When an O atom (bonded to 1 In, 1 Ga and 2 Zn at 1.87 to 2.09 Å) in In-Ga-Zn oxide (amorphous, 2:1:1 metal atomic ratio) (quenched structure 4, no defects) is calculated with LAK on r2SCAN geometries (remark: such values missed their lab check; a learned potential made the glass), the ¹⁷O quadrupolar coupling constant C_Q is 3.54 MHz.

We ran r2SCAN on an O atom (bonded to 1 In, 1 Ga and 2 Zn; to 1 In, 1 Ga and 1 Zn without the defect; 2.87 Å from the defect) at an O vacancy holding two H (charge 0; as two H on metals; the missing O was bonded to 2 In, 1 Ga and 1 Zn; nearest metals In at 1.6 Å, Ga at 1.8 Å, Zn at 2.7 Å, In at 3.3 Å and Ga at 3.8 Å) in In-Ga-Zn oxide (amorphous, 1:3:2 metal atomic ratio) (remark: such values missed their lab check; a learned potential made the glass; the structure isn't a minimum in HSE06; includes a lasting rearrangement of the glass) and found that its ¹⁷O quadrupolar coupling constant C_Q is 3.65 MHz and its η (EFG) is 0.84.

We ran r2SCAN on an O atom (bonded to 1 In and 3 Zn; 2.66 Å from the defect) at an O vacancy holding one H (charge +1; as H on metal; the missing O was bonded to 1 In and 3 Zn; nearest metals Zn at 1.7 Å, In at 2.1 Å, Zn at 2.2 Å, Zn at 2.5 Å and Zn at 3.1 Å) in a-In-Zn-O (cation ratio In:Zn = 1:3) (remark: such values missed their lab check; a learned potential made the glass) and found that its ¹⁷O quadrupolar coupling constant C_Q is 2.95 MHz and its η (EFG) is 0.38.

When an O atom (bonded to 1 Ga and 3 Zn; 3.73 Å from the defect) at an O vacancy (charge +2; the missing O was bonded to 1 Ga and 3 Zn; nearest metals Zn at 2.1 Å, Ga at 2.3 Å, Zn at 2.5 Å, Zn at 2.6 Å and Zn at 3.1 Å) in In-Ga-Zn oxide (amorphous, 1:3:6 metal atomic ratio) is calculated with LAK on r2SCAN geometries (remark: such values missed their lab check; a learned potential made the glass; includes a lasting rearrangement of the glass), the ¹⁷O quadrupolar coupling constant C_Q is 4.64 MHz.

We ran r2SCAN on an O atom (bonded to 2 In and 1 Ga; 2.26 Å from the defect) at an O vacancy holding two H (charge +2; as one H on metal and a hydroxyl; the missing O was bonded to 1 In, 1 Ga and 2 Zn; nearest metals Ga at 1.8 Å, In at 2.1 Å, Zn at 2.4 Å, Zn at 2.5 Å and In at 3.5 Å) in a-InGaZnO$_{4}$ cooled at a rate of 270 × 10¹² K/s (remark: such values missed their lab check; a learned potential made the glass) and found that its ¹⁷O quadrupolar coupling constant C_Q is 4.49 MHz and its η (EFG) is 0.69.

We ran HSE06 on r2SCAN geometries on an O atom (bonded to 4 In; 3.80 Å from the defect) at interstitial H (charge -1; as H on metal; nearest metals In at 2.0 Å, In at 2.0 Å, In at 2.6 Å, In at 2.8 Å and In at 3.4 Å) in In$_{2}$O$_{3}$ (amorphous) (remark: such values missed their lab check; a learned potential made the glass; usually not the lowest form at this charge) and found that its ¹⁷O quadrupolar coupling constant C_Q is 2.98 MHz.

We ran LAK on r2SCAN geometries on an O atom (bonded to 1 In and 3 Zn; 3.91 Å from the defect) at an O vacancy (charge +2; the missing O was bonded to 2 In and 2 Zn; nearest metals In at 2.2 Å, Zn at 2.3 Å, Zn at 2.4 Å, In at 2.5 Å and In at 3.4 Å) in amorphous In-Ga-Zn oxide (In:Ga:Zn = 4:2:3) (remark: such values missed their lab check; a learned potential made the glass) and found that its ¹⁷O quadrupolar coupling constant C_Q is -3.09 MHz.

We ran LAK on r2SCAN geometries on an O atom (bonded to 2 Ga and 1 Zn; 2.71 Å from the defect) at an O vacancy (charge 0; the missing O was bonded to 2 Ga and 2 Zn; nearest metals Ga at 1.5 Å, Ga at 1.7 Å, Zn at 2.5 Å, Zn at 2.6 Å and Ga at 3.3 Å) in amorphous Ga-Zn oxide (Ga:Zn = 5:1) (remark: such values missed their lab check; a learned potential made the glass) and found that its ¹⁷O quadrupolar coupling constant C_Q is 5.47 MHz.

When an O atom (bonded to 1 In and 2 Ga; 3.75 Å from the defect) at an O vacancy holding one H (charge +1; as H on metal; the missing O was bonded to 2 In and 1 Zn; nearest metals In at 1.8 Å, Zn at 1.9 Å, In at 2.1 Å, In at 3.3 Å and Zn at 3.4 Å) in In-Ga-Zn oxide (amorphous, 3:1:1 metal atomic ratio) is calculated with r2SCAN (remark: such values missed their lab check; a learned potential made the glass; includes a lasting rearrangement of the glass), the ¹⁷O quadrupolar coupling constant C_Q is 3.10 MHz and the η (EFG) is 0.25.

We ran r2SCAN on an O atom (bonded to 2 In and 2 Ga; 3.73 Å from the defect) at an O vacancy (charge +2; the missing O was bonded to 1 In and 2 Ga; nearest metals Ga at 2.1 Å, In at 2.3 Å, Ga at 2.8 Å, In at 3.4 Å and Ga at 3.4 Å) in a-In-Ga-O (cation ratio In:Ga = 3:1) (remark: such values missed their lab check; a learned potential made the glass; includes a lasting rearrangement of the glass; the sign means little, as η is near 1) and found that its ¹⁷O quadrupolar coupling constant C_Q is 2.13 MHz and its η (EFG) is 0.95.

We ran r2SCAN on an O atom (bonded to 1 Ga and 3 Zn; 3.09 Å from the defect) at interstitial H (charge +1; as a hydroxyl; nearest metals Zn at 2.5 Å, Zn at 2.5 Å, Zn at 2.7 Å, Zn at 2.9 Å and Zn at 3.2 Å) in amorphous Ga-Zn oxide (Ga:Zn = 1:2) (remark: such values missed their lab check; a learned potential made the glass; includes a lasting rearrangement of the glass) and found that its ¹⁷O quadrupolar coupling constant C_Q is 2.04 MHz and its η (EFG) is 0.40.

We ran r2SCAN with semicore states on an O atom (bonded to 1 In, 1 Ga and 2 Zn at 1.88 to 2.33 Å) in amorphous In-Ga-Zn oxide (In:Ga:Zn = 1:1:2) (defect-free, quenched sample 4) (remark: such values missed their lab check; a learned potential made the glass) and found that its ¹⁷O quadrupolar coupling constant C_Q is -2.94 MHz.

We ran r2SCAN on an O atom (bonded to 3 Ga; to 4 Ga without the defect; 3.91 Å from the defect) at an O vacancy holding one H (charge -1; as H on metal; the missing O was bonded to 4 Ga; nearest metals Ga at 1.2 Å, Ga at 1.5 Å, Ga at 3.2 Å, Ga at 3.4 Å and Ga at 3.4 Å) in Ga$_{2}$O$_{3}$ (amorphous) (remark: such values missed their lab check; a learned potential made the glass; metals trap two of the electrons, and in HSE06 such forms are almost never as stable as charge +1) and found that its ¹⁷O quadrupolar coupling constant C_Q is 4.23 MHz and its η (EFG) is 0.12.

When an O atom (bonded to 3 Ga at 1.84 to 1.95 Å) (the higher in coupling of 2 such) in amorphous In-Ga oxide (In:Ga = 1:5) (defect-free, quenched sample 2) is calculated with HSE06 on r2SCAN geometries (remark: such values missed their lab check; a learned potential made the glass), the ¹⁷O quadrupolar coupling constant C_Q is 5.16 MHz.

When an O atom (bonded to 1 In, 1 Ga and 2 Zn; 3.65 Å from the defect) at an O vacancy (charge +2; the missing O was bonded to 2 In and 2 Zn; nearest metals In at 2.4 Å, Zn at 2.5 Å, Zn at 2.5 Å, In at 2.7 Å and Zn at 3.0 Å) in In-Ga-Zn oxide (amorphous, 5:1:3 metal atomic ratio) is calculated with HSE06 on r2SCAN geometries (remark: such values missed their lab check; a learned potential made the glass), the ¹⁷O quadrupolar coupling constant C_Q is -3.06 MHz.

When an O atom (bonded to 2 In and 1 Ga; to 3 In and 1 Ga without the defect; 3.64 Å from the defect) at interstitial H (charge -1; as a hydroxyl; nearest metals Ga at 2.5 Å, In at 2.7 Å, Ga at 3.2 Å, In at 3.2 Å and Ga at 3.5 Å) in In-Ga-Zn oxide (amorphous, 2:2:1 metal atomic ratio) is calculated with HSE06 on r2SCAN geometries (remark: such values missed their lab check; a learned potential made the glass; it may ionize in a larger cell; metals trap two of the electrons, and in HSE06 such forms are almost never as stable as charge +1; includes a lasting rearrangement of the glass), the ¹⁷O quadrupolar coupling constant C_Q is 4.99 MHz.

When an O atom (bonded to 2 In and 1 Ga; 2.43 Å from the defect) at an O vacancy holding one H (charge +1; as H on metal; the missing O was bonded to 2 In and 1 Ga; nearest metals Ga at 1.7 Å, In at 2.1 Å, In at 2.8 Å, Ga at 3.1 Å and Ga at 3.2 Å) in amorphous In-Ga oxide (In:Ga = 1:1) is calculated with LAK on r2SCAN geometries (remark: such values missed their lab check; a learned potential made the glass), the ¹⁷O quadrupolar coupling constant C_Q is 5.86 MHz.

When an O atom (bonded to 2 In, 1 Ga and 1 Zn; 3.00 Å from the defect) at interstitial H (charge -1; as H on metal; nearest metals Zn at 1.8 Å, In at 2.0 Å, In at 2.1 Å, Zn at 3.2 Å and In at 3.3 Å) in In-Ga-Zn oxide (amorphous, 10:1:1 metal atomic ratio) is calculated with r2SCAN (remark: such values missed their lab check; a learned potential made the glass; usually not the lowest form at this charge; the sign means little, as η is near 1), the ¹⁷O quadrupolar coupling constant C_Q is 2.63 MHz and the η (EFG) is 0.98.

When an O atom (bonded to 2 In and 2 Zn; 2.43 Å from the defect) at an O vacancy (charge +2; the missing O was bonded to 3 In; nearest metals In at 2.1 Å, In at 2.3 Å, In at 2.9 Å, Zn at 2.9 Å and Zn at 3.1 Å) in a-In-Zn-O (cation ratio In:Zn = 1:5) is calculated with LAK on r2SCAN geometries (remark: such values missed their lab check; a learned potential made the glass; includes a lasting rearrangement of the glass), the ¹⁷O quadrupolar coupling constant C_Q is 3.99 MHz.

When an O atom (bonded to 2 In and 2 Ga at 1.86 to 2.45 Å) in amorphous In-Ga-Zn oxide (In:Ga:Zn = 3:2:1) (defect-free, quenched sample 1) is calculated with r2SCAN with semicore states (remark: such values missed their lab check; a learned potential made the glass), the ¹⁷O quadrupolar coupling constant C_Q is -2.80 MHz.

When an O atom (bonded to 1 In, 2 Ga and 1 Zn; 3.05 Å from the defect) at an O vacancy holding one H (charge -1; as H on metal; the missing O was bonded to 2 In and 1 Ga; nearest metals In at 1.7 Å, In at 1.8 Å, In at 2.1 Å, In at 3.0 Å and In at 3.6 Å) in In-Ga-Zn oxide (amorphous, 4:1:1 metal atomic ratio) is calculated with r2SCAN (remark: such values missed their lab check; a learned potential made the glass; it may ionize in a larger cell; metals trap two of the electrons, and in HSE06 such forms are almost never as stable as charge +1), the ¹⁷O quadrupolar coupling constant C_Q is 4.54 MHz and the η (EFG) is 0.21.

When an O atom (bonded to 1 In and 2 Ga; 2.65 Å from the defect) at interstitial H (charge +1; as a hydroxyl; nearest metals Ga at 2.5 Å, In at 2.7 Å, Zn at 2.7 Å, In at 2.9 Å and Ga at 2.9 Å) in amorphous In-Ga-Zn oxide (In:Ga:Zn = 1:2:1) is calculated with LAK on r2SCAN geometries (remark: such values missed their lab check; a learned potential made the glass), the ¹⁷O quadrupolar coupling constant C_Q is 4.62 MHz.

When an O atom (bonded to 1 Ga and 2 Zn; 3.59 Å from the defect) at interstitial H (charge -1; as a hydroxyl; nearest metals Ga at 2.4 Å, Zn at 2.5 Å, Zn at 2.5 Å, Zn at 2.6 Å and Zn at 3.0 Å) in a-Ga-Zn-O (cation ratio Ga:Zn = 1:5) is calculated with LAK on r2SCAN geometries (remark: such values missed their lab check; a learned potential made the glass; it may ionize in a larger cell; metals trap two of the electrons, and in HSE06 such forms are almost never as stable as charge +1; includes a lasting rearrangement of the glass), the ¹⁷O quadrupolar coupling constant C_Q is 2.85 MHz.

We ran r2SCAN on an O atom (bonded to 1 In, 1 Ga and 1 Zn at 1.79 to 2.09 Å) in In-Ga-Zn oxide (amorphous, 1:1:4 metal atomic ratio) (quenched structure 4, no defects) (remark: such values missed their lab check; a learned potential made the glass) and found that its ¹⁷O quadrupolar coupling constant C_Q is 4.28 MHz and its η (EFG) is 0.84.